First-principles data

rock salt barium selenide(001) surface [Fm-3m], film thickness 6.6 Å
functional: HSE06@PBE
ionization energy: 4.8 eV
experimental value: BaSe (cubic, Fm-3m): ionisation energy = 4.7 eV (298 K, photoelectric threshold)